DFT results

At the PBEsol level, the cobalt titanium nickel nitride CoTiNi2N (space group P4/mmm, no. 123) (remark: doubtful) shows a ΔHf of -0.18 eV per atom. At the LDA level, the yttrium aluminum fluoride YAlF6 (space group Fm-3m, no. 225) shows a ΔHf of -4.05 eV per atom. According to PBEsol, In1 P1 S2 Se2 (space group C2, no. 5) has a ΔHf of -0.31 eV per atom. According to r²SCAN, C1 Si1 Ta2 (space group P63/mmc, no. 194) has a ΔHf of -0.59 eV per atom.